Al₃PAsSb in Imm2, no. 44, (0 1 0)-oriented surface, 6.2 Å film by HSE => electron affinity 4.91 eV